a-In–Ga–Zn–O with cation ratio In:Ga:Zn = 3:1:1, O atom (bonded to 3 In and 1 Ga; 3.30 Å from the defect) at an O vacancy (charge 0; the missing O was bonded to 2 In and 1 Ga; nearest metals Ga at 1.6 Å, In at 1.9 Å, In at 2.6 Å, In at 3.5 Å and In at 3.7 Å) | DFT (r2SCAN) (remark: such values missed their lab check; a learned potential made the glass; it may ionize in a larger cell; the sign means little, as η is near 1) | electric quadrupole coupling constant C_Q of the O-17 nucleus 2.51 MHz | EFG tensor asymmetry 0.95
rupture of the silicon–silicon bond in a SiH(SiH3)2-SiH3 cluster representing silicon by HO2⁻ in aqueous medium without loss of the oxygen–oxygen bond, 3 additional explicit water molecules, 1 M etchant, associative mechanism | ωB97M-V/C-PCM//B3LYP-D4 (remark: this method missed its lab check) | ΔGRC relative to isolated reactants (T = 25 °C) 24.4 kJ/mol | first transition-state free energy referenced to the reactants at infinite separation (silicon–oxygen bond formation, 25 °C) 28.5 kJ/mol | ΔG of the adduct intermediate with respect to the separate reactants at 25 °C 19.4 kJ/mol | G_TS2 − ΣG(isolated reactants) at 25 °C (cleavage of the Si–Si bond and transfer of H) 78.8 kJ/mol | product-complex free energy at 25 °C, referenced to the free reactants -43.6 kJ/mol
α-tin(II) oxide (space group P4/nmm, tetragonal), interstitial potassium atom, under the most favourable growth conditions for the dopant, Δμ_K = -1.5 eV relative to the elemental phase | r2SCAN+rVV10 with HSE06 band edges (remark: an unsure finite-size correction; a lower state may be missing; not converged with the cell's size; not checked against measurements) | formation energy at the VBM for charge state +1 3.81 eV | formation energy for EF in the middle of the band gap 3.95 eV
bond-breaking step that turns adsorbed TiHCl into adsorbed TiH plus chlorine adatom on N/Ti-terminated TiN(100) | optB88-vdW//rev-vdW-DF2 (remark: this method puts whole depositions too far uphill) | surface reaction energy ΔE, each adsorbate in its own cell 1.50 eV
pristine Ir(111), surface Ir atom (bonded to 9 Ir, and to Si of the adsorbate; 0.1 Å above the adsorbate-free surface's top heavy atom) beside reacted SiMeCl3 (split into CH3Cl2Si (on Ir) and Cl (on Ir)), adsorption density 0.98 nm⁻² | r2SCAN ΔSCF on r2SCAN+rVV10 geometries (remark: its lab check passed, but had no case like this; other products may be lower) | EB(Ir 4f7/2) (EF = 0, calibrated to one experimental line) 60.53 eV | Ir 4f7/2 CLS relative to the substrate component -0.28 eV | initial-state contribution to the Ir 4f7/2 core-level shift relative to the substrate peak -0.52 eV | Ir 4f7/2 final-state shift vs. the substrate line 0.24 eV
gaseous RhH(CO)2, name: dicarbonylhydridorhodium | r2SCAN-D4//ωB97X-D3(BJ) (remark: not checked against measurements) | vertical IE 8.38 eV | AIE 8.26 eV | vertical electron affinity EA_v 1.12 eV | adiabatic electron affinity EA_ad 1.46 eV | vertical electron detachment energy of the anion 1.99 eV
amorphous Al2O3 surface with an OH density of 7.2 nm⁻², reaction [C6H5N]H* + AlMe3 → [C6H5N]AlMe2* + CH4 (AlMe3 = trimethylaluminium) at a full inhibitor layer of aniline (bound by aniline + OH* → C6H6N* + H2O; 4.5 per nm²), less one molecule per cell,, lateral cell area: 1.11 nm² | ωB97M-V//r2SCAN+rVV10 (remark: not checked against measurements; one patch of a glass that a learned potential made; the slab has a lower form) | transition-state energy referenced to the reactants at infinite separation 0.04 eV | energy barrier with respect to the adsorbed state 1.14 eV | reaction energy to the adsorbed products, relative to the separated reactants -1.34 eV | reaction energy from the separated reactants to the separated products -1.33 eV
tetragonal Ti2N (dititanium nitride) (space group P42/mnm, tetragonal), fluorine hopping between interstitial positions, along the fastest direction [001], p(F2) = 1 bar, assuming a dilute solution and no compound formation | RPBE + harmonic transition-state theory on rescaled r2SCAN geometries and vibrations (remark: not checked against measurements; beyond the dilute limit, so only a formal value) | log10 permeability in atoms/(m·s) at 100 °C 43.3 | log10 permeability in atoms/(m·s) at 400 °C 31.8 | log10 permeability in atoms/(m·s) at 800 °C 26.6
normal-density amorphous SiO2 generated by bond switching, reaction Si-O + H2O → Si-OH + H-O of one molecule with one Si-O bond, attack at the Si of one SiO4 unit, 1.6 Å bond taken as typical, leaving O shared by 2 Si with a bridging angle of 156° | PBE0-D3(BJ) on r2SCAN+rVV10 geometries (remark: barely checked against measurements; the glass is a bond-switching model; probably about 0.2 eV too low, to judge by coupled cluster on molecules) | ΔE‡ (relative to the separated gas molecule and glass) 1.68 eV | barrier height from the molecule's lowest-energy configuration adjacent to the bond 2.12 eV
isolated neutral Br–Ba atom pair, lowest state found, referenced to the free atoms | scalar-relativistic r2SCAN (remark: not checked against measurements) | two-body interaction energy at 2.2 Å separation -1.335 eV | two-body interaction energy at 2.4 Å separation -3.411 eV
isolated neutral B–Cl atom pair, lowest state found, referenced to the free atoms | scalar-relativistic ωB97M-V (remark: not checked against measurements) | two-body interaction energy at 0.3 Å separation 923.3 eV | two-body interaction energy at 0.35 Å separation 642.3 eV | two-body interaction energy at 0.4 Å separation 458.7 eV | two-body interaction energy at 0.45 Å separation 336.6 eV | two-body interaction energy at 0.5 Å separation 253.9 eV | two-body interaction energy at 0.6 Å separation 156.1 eV
amorphous indium zinc oxide with an atomic In:Zn ratio of 1:1, O atom (bonded to 3 In and 1 Zn; 2.97 Å from the defect) at an O vacancy (charge +2; the missing O was bonded to 3 In and 2 Zn; nearest metals In at 2.0 Å, In at 2.4 Å, Zn at 2.5 Å, Zn at 2.7 Å and In at 2.7 Å) | HSE06 on r2SCAN geometries (remark: such values missed their lab check; a learned potential made the glass) | electric quadrupole coupling constant C_Q of the O-17 nucleus 2.43 MHz
beta-trisilicon tetranitride, missing nitrogen atom, -3 charge state, on the nitrogen site with 3 silicon neighbors between 1.73 and 1.74 Å | DFT (r2SCAN) (remark: such values missed their lab check) | mean N 1s BE shift vs. defect-free bulk in the initial-state approximation (2 atoms 2.8 Å from the defect centre, lower-valued of 2 groups at this distance) -2.08 eV | mean N 1s BE shift vs. defect-free bulk in the initial-state approximation (2 atoms 2.8 Å from the defect centre, higher-valued of 2 groups at this distance) -1.56 eV | mean initial-state N 1s binding energy shift of 3 atoms at 2.9 Å from the defect centre, relative to the pristine crystal -2.06 eV | mean initial-state N 1s binding energy shift of 2 atoms at 3.0 Å from the defect centre, relative to the pristine crystal -2.30 eV
a-In–Ga–Zn–O with cation ratio In:Ga:Zn = 1:2:1, In atom (with a share of the trapped electrons; neighbours O at 2.14, 2.17, 2.28, 2.37 and 2.40 Å; nearest metal In at 2.81 Å; 2.97 Å from the defect) at interstitial H (charge -1; as a hydroxyl; nearest metals Zn at 2.3 Å, Zn at 2.4 Å, Ga at 2.5 Å, In at 2.7 Å and In at 3.0 Å) | LAK ΔSCF on r2SCAN geometries (remark: not checked against measurements; a learned potential made the glass; metals trap two of the electrons, and in HSE06 such forms are almost never as stable as charge +1; without the cell's charged background, about 0.2 eV higher per unit of positive charge) | EB(In 3d) − ⟨EB(In 3d, defect-free film)⟩ -0.57 eV
dissociation of CH3C(CH3)N* into CH3C(CH2)N* and H* on N-terminated ε-TaN(10-11) | harmonic transition-state theory on rev-vdW-DF2 (remark: this method missed its lab check on barriers) | log₁₀ of the forward rate constant kf (s⁻¹) at 200 °C 6.8 | log₁₀ of the forward rate constant kf (s⁻¹) at 300 °C 7.9 | log₁₀ of the forward rate constant kf (s⁻¹) at 400 °C 8.6 | log10(k_rev/s⁻¹) at 300 °C, per site at unit coverages -1.9
rearranged surface-fluorinated rutile TiO2(110) slab (terminal F_t and bridging F_br) with HF adsorbed at an areal density of 3.5 nm⁻², lateral cell area of 1.15 nm² | r2SCAN+rVV10 (remark: a rebuilt layer, which a real surface needn't reach; sensitive to the slab's thickness) | valence band maximum of the slab's upper half relative to vacuum -8.62 eV | E_LUMO − E_vac for the upper half of the slab -5.54 eV
Si(OH)-Si bond cleavage on model Si(111) (corner of a Si10 cage, H caps, etchant: OH⁻, solvent: water), 1 M etchant, +3 explicit H2O, direct reaction, no adduct formed | LC-ωPBE-D3(BJ)/SMD//B3LYP-D4 (remark: this method missed its lab check; a lower path may exist) | Gibbs energy of activation at 25 °C taken as the largest increase from the reactants or any preceding minimum 87.8 kJ/mol | log10(k_Eyring/s⁻¹) per bond at 25 °C with 1 mol/L etchant -2.6
isolated neutral V–Lu atom pair, lowest-lying state found, central collision (b = 0), energy in the centre-of-mass frame | scalar-relativistic PBE0 (remark: not checked against measurements) | minimum approach distance at an energy of 1000 eV 0.616 Å | minimum approach distance at an energy of 3000 eV 0.443 Å
Rh_Pt defect in a free-standing 1T-PtSe2 monolayer | r2SCAN+rVV10 + spin-orbit coupling (remark: such values missed their lab check) | trap level Et − Ev (+1/0) -0.29 eV | trap depth Ec − Et (+1/0) 1.68 eV | ε(+1/0) vs. vacuum -6.04 eV | trap level Et − Ev (0/−1) 0.41 eV | trap depth Ec − Et (0/−1) 0.99 eV | ε(0/-1) vs. vacuum -5.34 eV
pristine InP(110), surface In atom (bonded to 3 P, and to O of the adsorbate; 0.5 Å below the adsorbate-free surface's top heavy atom; one of 2 alike) beside the adsorbed product of the step MoO2Cl2 → MoO2Cl* + Cl*, adsorption density 0.68 nm⁻² | r2SCAN ΔSCF on r2SCAN+rVV10 geometries (remark: its lab check passed, but had no case like this; its calibration, in a metal, may not carry over; the product may have lower forms) | In 3d5/2 BE (vs. E_vac of the adsorbate-free surface, one-point calibration to experiment) 449.27 eV
reaction Al(MeCp)I* → Al(MeCp)* + I* on Al/Sc-terminated Al3Sc(111) | optB88-vdW//rev-vdW-DF2 (remark: this method puts whole depositions too far uphill; an adsorbate has partly split) | surface reaction energy ΔE, each adsorbate in its own cell -0.17 eV
gaseous IrF3Cl, name: chlorotrifluoroiridium | ωB97M-V//ωB97X-D3(BJ) (remark: not checked against measurements) | vertical IE 12.01 eV | vertical electron affinity EA_v 4.22 eV | adiabatic electron affinity EA_ad 4.47 eV | vertical electron detachment energy of the anion 4.73 eV
baddeleyite-type hafnium(IV) oxide, tantalum on the hafnium site, charge 0, spin 1/2, about C1 symmetry, nucleus: Hf with 7 O at 2.04 to 2.26 Å, 3.29 Å from the atom with the most spin | hybrid DFT (HSE06) | Voronoi spin population of the atom 0.001 electrons
Rh (space group Fm-3m), interstitial S at the 1/2⟨110⟩ edge dislocation, Burgers vector 1/2⟨110⟩, line along ⟨112⟩, glide plane (111), one defect per 9.3 Å of line | DFT (PBEsol) | dNN(S) in the bulk 2.12 Å | Löwdin atomic charge on S (bulk) 0.46 e